DFT results

hybrid DFT (HSE06) predicts that a lithium substitutional on zinc in Al1 Cu1 Pd1 Zn1 (P4mm) (on 1 of 8 sublattice sites) has an electronic density of states near the Fermi level (within about 0.4 eV) of 0.225 states/eV per atom.
DFT (r2SCAN) predicts that a (010)-oriented surface of Cu2 Ge1 S3 (Fdd2) (film 16.7 angstroms in thickness) has an average nearest-neighbor distance of 2.236 angstrom, an extent of the slab's atomic coordinates along the surface normal of 15.44 angstrom and a shortest nearest-neighbor distance of 2.174 angstrom.
TM predicts that a 2D form of Mn2 S6 Ti1 (C2/m) (2 ML) has a work function of 5.73 eV.
r2SCAN+D3(BJ) gives a neutral cadmium antisite on the polonium site in Cd2 Cs2 Po2 S1 (C2/m) (28 atoms per supercell, pure elements as reference) a formation energy of 2.79 eV.
DFT (PBEsol) gives a (10$\bar{1}$0)-oriented surface of F6 In1 Ni1 (R$\bar{3}$) (film 4.4 angstroms in thickness) an IP of 8.89 eV.
r2SCAN+SOC predicts that a neutral niobium antisite on the titanium site (site 2 of 2) in C5 Hf1 Nb2 Ti2 (R3m) (40 atoms per supercell, pure elements as reference) has a formation energy of 0.51 eV.
DFT (r2SCAN) predicts that MgMo3S4 (P-1) has a calculated largest energy gap near the Fermi level of 1.335 eV and a calculated gap between the highest occupied and lowest unoccupied levels of 1.335 eV.
r2SCAN+D3(BJ) predicts that a neutral vacant sulfur site (site 4 of 6) in S3 Sn2 Te1 (P3m1) (simulation box of 48 atoms) has an electronic density of states near the Fermi level (within about 0.4 eV) of 0.201 states/eV per atom.
DFT (PBEsol) predicts that a (100)-oriented surface of Cs1 Na1 S2 Zn1 (C2/c) (film 10.0 angstroms in thickness) has a surface energy per unit area of 0.50 J m⁻².
DFT (r2SCAN) gives Cu4 In2 Mg1 Ti1 (P4/mmm) a unit-cell parameter a of 4.428 angstrom and a lattice parameter c of 6.227 angstrom.
DFT (r2SCAN) gives Ba1 O6 Ru1 Te1 (P312) a net magnetic moment μ of 0.22 Bohr magnetons per atom.
PBEsol+D3(BJ) predicts that a neutral interstitial krypton atom in Lu2 O4 Sr1 (Cmcm) (28 atoms per supercell, pure elements as reference) (remark: doubtful: it includes the strain energy of another functional's geometry) has a formation energy of 6.25 eV.
r2SCAN+rVV10 predicts that Cu2 Ru3 Ta1 Ti4 (R3m) has an electronic density of states near the Fermi level (within about 0.2 eV) of 0.590 states/eV per atom.
hybrid DFT (HSE06) predicts that a (010)-oriented surface of Ge3 Se2 Te1 (P2$_{1}$/m) (film 8.1 angstroms in thickness) has a calculated band gap of 0.90 eV.
DFT (PBEsol) gives Zr substituting for Np in NpH2 (Fm-3m) (1 in 8) (remark: not the ground state) an energy of substitution of -1.92 eV.
DFT (PBEsol) predicts that Cd2 Mg1 S2 Se1 (Cm) has an incompressibility of 57 GPa.